Calculated properties

hafnium titanium nitride (HfTiN2) [P-6m2]; r2SCAN meta-GGA; DOS near EF (about ±0.2 eV) 0.266 states/eV per atom; average electron speed at the Fermi level 4.985 10⁵ m/s; isotropically averaged Drude plasma energy 4.194 eV; ωp (basal plane) 3.234 eV; free-carrier plasma energy in the c direction 5.643 eV; orientation-averaged ρλ product 15.22 10⁻¹⁶ Ω m²
CdHgSeTe [Pmm2]; DFT (PBE); V/N 33 Å3/atom
titanium molybdenum nitride (TiMoN) [I-4m2]; RPBE; DOS near EF (about ±0.2 eV) 0.604 states/eV per atom
2H-tin disulfide, +1% (0001) biaxial strain; r²SCAN+D3(BJ); strain energy Es 2.047 meV per atom; half-trace of the in-plane stress tensor (compression negative) 1.571 GPa